Simulation summary

According to r2SCAN+rVV10, Rb4ZrSe4 [P42/nmc] has a volumetric mass density of 3.65 g/cm³, a signed distance to the hull of all other phases (positive above) of -29 meV per atom and an energy of cohesion of 3.74 eV atom⁻¹.
At the DFT-r2SCAN level, a Zr8C3O2(20-1) slab [C2/m, no. 12] shows a surface energy of 1.89 J/m2.